| formula | space group | system | functional | remark | smallest-magnitude principal value of the ⁹¹Zr hyperfine tensor [MHz] | ⁹¹Zr hyperfine interaction tensor eigenvalue of second-largest magnitude [MHz] | zirconium-91 principal hyperfine coupling (largest in magnitude) [MHz] |
|---|---|---|---|---|---|---|---|
| monoclinic ZrO$_2$ | - | O$_{\mathrm{i}}$–Nb$_{\mathrm{Zr}}$ pair, charge 0, spin 1/2, about C1 symmetry, nucleus: Zr with 8 O at 2.07 to 2.36 Å, 2.12 Å from the atom with the most spin | DFT-HSE06 | this charge is never the stable one; the isotropic part is numerically unsure by about 3 MHz; the isotropic part lacks core polarization | 16.5 | 17.0 | 17.9 |
| ordered Hf$_{0.5}$Zr$_{0.5}$O$_2$ | Pc, monoclinic | O$_{\mathrm{i}}$–Si$_{\mathrm{Hf}}$ pair, polar orthorhombic phase, Hf and Zr in alternate (001) planes, charge +1, spin 1/2, about C1 symmetry, nucleus: Zr with 7 O at 2.03 to 2.31 Å, 2.91 Å from the atom with the most spin | DFT-HSE06 | this charge is never the stable one; the isotropic part is numerically unsure by about 3 MHz; the isotropic part lacks core polarization | -0.67 | -0.76 | -6.09 |